First-principles data

We ran PET-OMat-S (machine-learned potential) on a neutral Ac vacancy in AcZn2PN4 (I-42m) (32-atom cell, from the pure elements) and found that its formation enthalpy is 7.00 eV.
When a neutral H interstitial in Hf4NbC2N3 (I4mm) (50-atom cell, from the pure elements) is calculated with r²SCAN+SOC (remark: doubtful: it includes the strain energy of another functional's geometry), the formation enthalpy is 1.39 eV.
When a neutral Sn vacancy defect (next to 5 Ni and 1 Sn) in Ni7 Sn8 (P2/m) (Ni-rich limit, 30-atom supercell) is calculated with HSE06 (remark: doubtful: it includes the strain energy of another functional's geometry), the formation enthalpy is 1.59 eV.
When a neutral Cl vacancy in Cs2NaBiCl6 (Fm-3m) (30-atom cell, from the pure elements) is calculated with SevenNet-l3i5 (machine-learned potential), the formation enthalpy is 1.98 eV.
When a neutral H interstitial in Na2SrPbCl6 (R3) (40-atom cell, from the pure elements) is calculated with PBEsol, the formation enthalpy is 2.60 eV.
When neutral antisite Ir on the Si sublattice (next to 8 Ru) in Ir1 Ru7 Si8 (Fmmm) (32-site supercell, all Δμ = 0 relative to the elemental phases) is calculated with optB88-vdW (remark: doubtful: it includes the strain energy of another functional's geometry), the formation enthalpy is 2.55 eV.
We ran r²SCAN+D3(BJ)-ATM on a neutral interstitial C atom in In1 Ru3 Zr2 (P4/mmm) (24-site supercell, all Δμ = 0 relative to the elemental phases) and found that its formation enthalpy is 0.87 eV.
When neutral antisite In on the As sublattice (next to 4 Ga) in As3 Ga2 In4 P3 (P-4m2) (24-site supercell, all Δμ = 0 relative to the elemental phases) is calculated with PBEsol (remark: doubtful), the formation enthalpy is 2.13 eV.
We ran vdW-DF2 on a neutral vanadium vacancy defect in Cu3 S4 V1 (I-42m) (32-site supercell, all Δμ = 0 relative to the elemental phases) (remark: doubtful: it includes the strain energy of another functional's geometry) and found that its formation enthalpy is 3.93 eV.
We ran MS0 on neutral antisite Zn on the Au sublattice (next to 1 Au and 11 Zn) in Au3 Zn13 (Amm2) (Au-rich limit, 32-atom supercell) (remark: doubtful: it includes the strain energy of another functional's geometry) and found that its formation enthalpy is 0.92 eV.
We ran PBEsol on a neutral Mn vacancy in ScMnAsO (P4/nmm) (32-atom cell, from the pure elements) and found that its formation enthalpy is 0.77 eV.
We ran r²SCAN+rVV10 on neutral antisite Al on the Cu sublattice in Al4 Cu1 Ni3 (Im-3m) (32-site supercell, all Δμ = 0 relative to the elemental phases) and found that its formation enthalpy is 1.05 eV.